crystal; symmetry; system; method; remark; result
gas-phase reaction GeH3(NEtMe) → GeH3(NHMe) + C2H4; -; -; PBE0-D3(BJ); not checked against measurements; "activation enthalpy at 298 K (one step) 261.1 kJ/mol; activation entropy at 298 K and 1 bar (one step) -3 J/(mol K)"
loss of one H from AlH3(N(CH3)3)* to form AlH2(N(CH3)3)* and H* on cobalt (0001); -; -; r2SCAN+rVV10//rev-vdW-DF2; this method puts whole depositions too far uphill; reaction energy (each species adsorbed separately) -0.16 eV
amorphous Hf2Si2O5N2; -; reaction Si-O + HF → Si-F + H-O of one molecule with one Si-O bond, at one 1.6 Å bond picked for a low transition state, with the attacked Si bonded to 3 O and 1 N, and the leaving O to 1 Si and 1 Hf at an angle of 137° to the bond; transition-state theory on r2SCAN+rVV10; "not checked against measurements; a learned potential made the glass; other bonds change too; may be several orders of magnitude too high; the search is unsure in glasses with a metal; the highest of 2 saddles; the attacked bond doesn't fully break; no tunnelling or back reaction"; log10 of the rate per bond in s⁻¹ (in equilibrium with the gas at 1 bar, 25 °C) 10.9
NiSi2; #225; Ni_Si-V_Si pair; r²SCAN; this method missed its lab check on diffusion in compounds; "migration barrier 1.57 eV; migration barrier counted from the lowest metastable state on its path 1.32 eV"
aqueous cleavage of the Si-C bond of Si(OH)3-CH=CH2 (a cluster model of a low-k film, as made or after a plasma) by OH⁻; -; associative attack at 1 molar etchant, with 3 more water molecules included explicitly; ωB97M-V/C-PCM//B3LYP-D4; this method missed its lab check; "Gibbs energy of the reactant complex relative to the separated reactants (25 °C) -12.0 kJ/mol; Gibbs energy of the first transition state relative to the separated reactants (Si-O forms, 25 °C) 43.2 kJ/mol; Gibbs energy of the intermediate relative to the separated reactants (adduct, 25 °C) 24.3 kJ/mol; Gibbs energy of the second transition state relative to the separated reactants (Si-C breaks and H transfer, 25 °C) 89.5 kJ/mol; Gibbs energy of the product complex relative to the separated reactants (25 °C) -95.2 kJ/mol"
bare Cu(111); -; I atom (bonded to C, and to 2 Cu of the surface) of intact adsorbed EtI, coverage 1.14 per nm²; r2SCAN ΔSCF on r2SCAN+rVV10 geometries; not checked against measurements; "core-level I 3d5/2 binding-energy shift (relative to I bonded to C in gaseous EtI, after adding the adsorbate-free surface's work function) -1.00 eV; initial-state part of the I 3d5/2 shift (relative to I bonded to C in gaseous EtI, after adding the adsorbate-free surface's work function) 2.18 eV; final-state (screening) part of the I 3d5/2 shift (relative to I bonded to C in gaseous EtI, after adding the adsorbate-free surface's work function) -3.18 eV"
the second transition state in the aqueous oxidation of the Si-Si bond of Si(OH)3-SiH3 (a cluster model of silicon) by H2O2; -; "no further explicit waters, etchant at 1 mol/L, multistep oxidation; at this point: Si-O forms, Si-Si breaks, O-O breaks and H transfer"; ωB97M-V/SMD//B3LYP-D4; -; "Si-Si Wiberg bond order (bond to the leaving group) 0.65; intrinsic atomic orbital charge on the central Si 1.62 e; intrinsic atomic orbital charge on the leaving Si 0.29 e"
pair of neutral As and Cd atoms in vacuum; -; lowest state found, referenced to the free atoms; scalar-relativistic LDA; not checked against measurements; "interaction energy (2.2 Å apart) -0.260 eV; interaction energy (2.4 Å apart) -0.492 eV; interaction energy (2.6 Å apart) -0.641 eV"
the gas-phase dissociative electron attachment e⁻ + COS → CO + S⁻; -; -; B2GP-PLYP-D3(BJ)//ωB97X-D3(BJ); not checked against measurements; thermochemical threshold energy at 0 K 1.21 eV
OH-terminated 4H-SiC(0001) (one OH per surface Si atom); -; "band of the rock of CH3 bonded to Si (mixed with the antisymmetric Si-C stretch of CH3 bonded to Si; the 3rd highest in wavenumber of 3 such; 2 modes per cell) at the reacting site after the step O-H* + SiMe3(NMe2) → O-SiMe3* + HNMe2, cell area 1.0 nm²"; PBEsol; "an idealized termination; the product may have lower forms"; harmonic wavenumber (intensity-weighted mean) 646 cm-1
amorphous SiO2 with 4.1 OH/nm²; -; "reaction O-H* + HfCl4 → O-HfCl3* + HCl at a full inhibitor layer of butyltrihydroxysilane (bound by Si(nBu)(OH)3 + H* → SiC4H11O2* + H2O; 2.8 per nm²), 10 Pa gas pressure, 1.45 nm² cell"; transition-state theory on r2SCAN+rVV10; "not checked against measurements; one patch of a glass that a learned potential made; the slab has a lower form; with estimated vibrations"; "log10 of the net rate per site in s⁻¹, ignoring competing reactions (150 °C) -2.5; log10 of the net rate per site in s⁻¹, ignoring competing reactions (250 °C) 0.3; log10 of the net rate per site in s⁻¹, ignoring competing reactions (350 °C) 2.0"
reaction PbI4(g) + e⁻ → PbI3⁺(g, rearranged) + I⁻(g) + e⁻; -; -; r2SCAN-D4//ωB97X-D3(BJ); not checked against measurements; thermochemical threshold energy at 0 K 6.40 eV
a single Au adatom on bare TiN(111), ending in Ti; -; unreacted with the surface; r2SCAN+rVV10; "this method missed its lab check; the slab's magnetism may be an artefact"; binding energy against the free atom (positive if bound) 4.54 eV
a-Si3N4 with 4.3 NH2/nm² and 4.3 NH/nm²; -; "reaction N-H* + HfCp(NMe2)3 → N-Hf(C5H5)(NMe2)2* + HNMe2 (HfCp(NMe2)3 = (cyclopentadienyl)tris(dimethylamido)hafnium) at a full inhibitor layer of methanesulfonic acid (bound by MeSO3H + NH2* → CH3SO3* + NH3; 3.4 per nm²), 1.16 nm² supercell"; r2SCAN+rVV10; "not checked against measurements; a spectator ligand has slipped on or left its metal; from a constrained structure, not a true saddle; its edge-sharing tetrahedra may be unusually reactive; one patch of a glass that a learned potential made; the slab has a lower form"; "transition-state energy (relative to the separated reactants) 1.73 eV; activation barrier (from the adsorbed state) 2.53 eV; shift of the transition-state energy by the inhibitor (inhibited less uninhibited surface, each at its best site) 2.21 eV"
Ti(C6H6)* on Si-terminated C54-TiSi2(111); -; -; rev-vdW-DF2; this method missed its lab check; formation energy (against Ti(s), CH4(g) and H2(g)) 4.16 eV
pseudomorphic Os on Zr(0001); -; -; r2SCAN+rVV10 in VASP; "this method missed its lab check on wetting; the slab's magnetism may be an artefact"; "binding energy per atom of the first monolayer against free atoms (positive if bound) 7.56 eV; energy per atom to bury the first monolayer under the substrate's top layer -0.78 eV"